Calculated properties

When a neutral Cu interstitial in TiMoSeTe3 [P-1] (24-atom cell) is calculated with HSE (remark: doubtful: the average over energy may be far from the value at the Fermi level itself, and can even change the other way), the density of states within about 0.4 eV of the Fermi level is 0.287 states/eV per atom.
We ran r²SCAN on AuAg5 [P-62m] and found that its density of states within about 0.4 eV of the Fermi level is 0.267 states/eV per atom.
We ran BEEF-vdW on SnSeTe [Pnma] and found that its density of states within about 0.4 eV of the Fermi level is 0.233 states/eV per atom.
We ran GGA-PBEsol on a Na-for-Ca substitution (NaCa) in cubic Laves phase CaPd2 (dopant: Na, 12.5%) and found that its density of states within about 0.4 eV of the Fermi level is 0.484 states/eV per atom.
We ran HSE on a neutral Sn antisite on the Rh site (SnRh) (9-fold site) in HfRhSn [P-62c] (36-atom host supercell) and found that its density of states within about 0.4 eV of the Fermi level is 0.357 states/eV per atom.
When a Pd-for-In substitution (PdIn) in inverse perovskite Sc3InN (dopant: Pd, 14.3%) is calculated with GGA-PBEsol, the density of states within about 0.4 eV of the Fermi level is 0.479 states/eV per atom.
When an Au-for-Pt substitution (AuPt) (next to 3 Al and 5 Ru) in Ru3Pt4NiAl4 [Cm] (1/12 substitution) is calculated with r²SCAN, the density of states within about 0.4 eV of the Fermi level is 0.663 states/eV per atom.
We ran GGA-PBEsol on Cd substituting for Au in AuCu [Pmma] (1 in 16) and found that its density of states within about 0.4 eV of the Fermi level is 0.294 states/eV per atom.
We ran HISS on a neutral Ir-site vacancy (VIr) (next to 10 Ir and 2 Mo) in MoIr7 [Fm-3m] (32-atom host supercell) and found that its density of states within about 0.4 eV of the Fermi level is 0.558 states/eV per atom.
We ran OFR2 on MnAl12 [Im-3] and found that its density of states within about 0.4 eV of the Fermi level is 0.307 states/eV per atom.
When Sr2Cu3S4O [Imm2] is calculated with r²SCAN, the density of states within about 0.4 eV of the Fermi level is 0.481 states/eV per atom.
We ran HSE on Mg at a substitutional site (MgAl) in Al [I4/mmm] (1/36 substitution) and found that its density of states within about 0.4 eV of the Fermi level is 0.332 states/eV per atom.